At the HSE06 on r²SCAN geometries level, an In atom (neighbours O at 2.09, 2.10, 2.10, 2.14 and 2.23 Å; nearest metal Zn at 2.93 Å; 3.35 Å from the defect) at interstitial H (charge 0; as H on metal; nearest metals Zn at 1.8 Å, Ga at 3.1 Å, Zn at 3.2 Å, In at 3.2 Å and In at 3.3 Å) in low-density a-InGaZnO4 model with ρ = 5.24 g·cm⁻³ (remark: a learned potential made the glass; this method's Ga and In couplings were 30 to 70% too small in two measured radicals; the isotropic part lacks core polarization; this form is never the stable one in HSE06) shows an isotropic ¹¹⁵In hyperfine coupling of -14.9 MHz, a principal ¹¹⁵In hyperfine value (smallest in size) of -14.6 MHz, a principal ¹¹⁵In hyperfine value (middle in size) of -14.8 MHz and a principal ¹¹⁵In hyperfine value (largest in size) of -15.4 MHz.
According to RPBE-D3//r²SCAN+rVV10, acetone adsorbed on α-quartz SiO2(0001) with 9.7 geminal silanols per nm² (associative (non-dissociative) adsorption at 0.70 nm⁻²) (remark: the same calculation in r2SCAN+rVV10 missed its lab check) has an adsorption energy (negative if bound) of -0.44 eV.